Calculated properties

We ran a mean-field microkinetic model on rev-vdW-DF2 (worse than guessing on published processes) on thermal ALD of Ir on Ir(111) from IrCl3, then Zn(C2H5)2 (doses: 10 Pa for 2 s then 100 Pa for 10 s, with 5 s purges) (remark: this model missed its lab check; whether it grows is reversed if a metal atom can join or leave the film with one halogen; by-products leave only because the model's crowding weakens their binding; self-limited growth, with solid C favoured; growth may be false, as a reactant would probably just condense) and found that its net Ir gain per ALD cycle at a substrate temperature of 100 °C is 0.26 atoms/nm².